Computed values

Crystal  Space group  Case  Method  Remark  Result  lab value
tetragonal ordered Y2NiAl0.75Ga0.25  I4/mmm  -  PBEsol+DMFT  -  largest local d moment surviving at long times in the paramagnet 0.112 μ_B; instantaneous d-shell moment (maximum over sites) 1.030 μ_B; quasiparticle mass enhancement 1.152  -
(001)-oriented cubic BiPtS surface  P213  d_slab = 6.3 Å  HSEsol+SOC  -  IP 4.94 eV  -
monoclinic ordered Cd0.5Zn0.5Te0.25S0.75  Cm  -  Stillinger-Weber (force field)  -  GH 32.73 GPa; aggregate Young's modulus Y (VRH) 84.75 GPa; frequency of the highest optical mode at Γ in the computed cell 422.6 1/cm; ΔE_mix vs. P3m1 CdZnTe2 and P3m1 CdZnS2 42.34 meV/atom; Poisson's ratio (Voigt–Reuss–Hill average) 0.294; polycrystalline P-wave velocity 4.768 km/s  -
K2P3  Fddd  Ba substituting for K (8-fold site), 1 in 16  GGA-PBEsol  -  ΔE_sub -0.63 eV  -
(110)-oriented orthorhombic AgAuLa2Mg4 surface  Amm2  d_slab = 8.0 Å  HSE  -  vacuum work function 3.44 eV  -
(010)-oriented orthorhombic Pd2ZrSi2 surface  Cmc21  d_slab = 22.4 Å  rev-vdW-DF2  doubtful: it includes the strain energy of another functional's geometry  surface energy γ 2.09 J/m²  -
orthorhombic SnCuNi2  Pmmm  -  GGA-PBEsol  -  polycrystalline shear wave velocity 2.510 km/s; θD^el 358.4 K  -
Mn4Al3  I4/mmm  -  PET-OMat-S (machine-learned potential)  -  enthalpy of formation -0.24 eV/atom  -
Cu5In  P-62m  Cd substituting for In, 1 in 6  r²SCAN  doubtful  ΔE_sub 0.17 eV  -
trigonal TlMgCsCl6  P312  point defect Se_Cl, 1 in every 18 substituted  r2SCAN+D3(BJ)-ATM  -  theoretical largest eigenvalue gap in the neighborhood of the Fermi level 3.094 eV; theoretical occupied-unoccupied gap 1.060 eV  -
monoclinic WInO4F  C2/m  point defect V_W^{0}, 42 atoms/cell  GGA-PBEsol  doubtful: this method may have relaxed the cell to another structure than the given one  maximum atom-resolved spin moment 1.395 μ_B  -
palmierite-type Nb2Ba3O8  -  point defect Br_O (2-fold site), 1 in every 16 substituted  PBEsol+DMFT  -  largest local d moment surviving at long times in the paramagnet 0.849 μ_B; instantaneous d-shell moment (maximum over sites) 1.531 μ_B  -
(100)-oriented tetragonal HfSc2Ge2 surface  P4/mbm  d_slab = 10.7 Å  HSEsol  -  vacuum work function 3.64 eV  -
Ta4AuSiC2  P-6m2  neutral C vacancy, 32-atom cell  HSE  -  density of states within about 0.4 eV of the Fermi energy 0.365 states/eV per atom  -
cubic Mo9Ta3W4  Pm-3m  -  GGA-PBEsol  -  reflectance at 589 nm 53.22 %; extinction coefficient k at 589 nm 3.118; refractive index n (λ = 193 nm) 0.894; extinction coefficient k at 193 nm 2.948  -
LaPd2GaGe  P4/nmm  -  r²SCAN  -  theoretical band gap 0.00 eV  -
cubic ordered Mg0.5Zn0.5Sc  Fm-3m  point defect Ga_Zn, 1 in every 8 substituted  vdW-DF  -  density of states within about 0.4 eV of the Fermi energy 0.941 states/eV per atom  -
SrMg5Y4  P4/mmm  Hf substituting for Y (next to 8 Mg and 6 Y), 1 in 16  r2SCAN+SOC  -  density of states within about 0.4 eV of the Fermi energy 0.922 states/eV per atom  -
B2 PdAl  Pm-3m  Cd substituting for Pd, 1 in 16  HISS  -  density of states within about 0.4 eV of the Fermi energy 0.254 states/eV per atom  -
(11-20)-oriented trigonal GaYGe surface  P3m1  d_slab = 8.2 Å  HSE  doubtful: it includes the strain energy of another functional's geometry  surface energy γ 0.91 J/m²  -
tetragonal ZnCu2I4  P-42m  point defect Cu_i^{0}, 28-atom simulation cell, with respect to the elemental phases  SevenNet-l3i5+D3(BJ) (machine-learned potential)  -  energy of formation 0.95 eV  -
(11-20)-oriented rhombohedral Ga4InNAs4 surface  R3m  d_slab = 3.9 Å  HISS  -  IP 6.06 eV  -
(0001)-oriented hexagonal Sn surface  P63/mmc  d_slab = 7.6 Å, hydrogen termination  WC  -  IP 4.65 eV  -
tetragonal BiSr3S4  I4/mmm  -  HSE  doubtful: it includes the strain energy of another functional's geometry  enthalpy of formation -1.72 eV/atom  -
(11-20)-oriented rhombohedral Ga2Y2Se surface  R-3m  d_slab = 6.1 Å  GGA-PBEsol  -  vacuum work function 3.81 eV  -
tetragonal Co5Fe4  I4/mmm  -  r²SCAN  -  V/N 11.3 Å³/atom  -
NiAl2O4  Fd-3m  -  GGA-PBEsol  -  enthalpy of formation -2.33 eV/atom  formation enthalpy -1939 kJ/mol (cubic, 298 K)
3R-WS2  -  -  r2SCAN+D3(BJ)  -  GH 43.86 GPa; aggregate Young's modulus Y (VRH) 106.8 GPa; C11 258.9 GPa; C12 60.54 GPa; C13 13.17 GPa; C33 50.97 GPa  WS2 (P63/mmc): Young's modulus 302.4 GPa (monolayer)
monoclinic In6N2AsPSb2  Cm  -  AM05  -  density of states within about 0.4 eV of the Fermi energy 0.187 states/eV per atom  -
RuO2  Pa-3  -  optB88-vdW  -  density of states within about 0.4 eV of the Fermi energy 0.562 states/eV per atom  -
GeSi3  P3m1  Al substituting for Si (site 3 of 6), 1 in 24  r²SCAN  -  lattice constant a 3.872 Å; c 12.85 Å; mean dopant-site bond length (CN = 4) 2.421 Å; relative variation of the volume per atom 0.765 %  -
(010)-oriented orthorhombic Cu5CoTi6 surface  Cmm2  d_slab = 6.5 Å  r²SCAN  -  density of states within about 0.2 eV of the Fermi energy 0.782 states/eV per atom  -